| formula | symmetry | case | functional | result |
|---|---|---|---|---|
| F2 O1 Sb4 Sr8 | #139 | Hᵢ | r2SCAN+rVV10, against HSE06's band edges | distance of the deepest charge transition level from the closer band edge 0.56 eV; donor ionisation energy (E_C − E_D) 0.99 eV; acceptor charge transition level referenced to the VBM 0.56 eV; E_f(H_i⁺, E_F = E_VBM) 0.69 eV |
| Cu2 Ge1 O3 | #9 | N_{O} | r2SCAN, against HSE06's band edges | distance of the deepest charge transition level from the closer band edge 0.25 eV; acceptor charge transition level referenced to the VBM 1.30 eV; classical capture barrier height in the configuration coordinate diagram 1.08 eV; acceptor PL peak energy 1.05 eV |
| BaSr3Ti4O12 | I4mm | interstitial Cu | r2SCAN, against HSE06's band edges | distance of the deepest charge transition level from the closer band edge 1.27 eV |
| ZrSe2 | P-3m1 | interstitial H | r2SCAN+rVV10, against HSE06's band edges | distance of the deepest charge transition level from the closer band edge 0.20 eV; donor ionisation energy (E_C − E_D) 0.20 eV; acceptor charge transition level referenced to the VBM 0.77 eV; E_f(H_i⁺, E_F = E_VBM) 0.80 eV |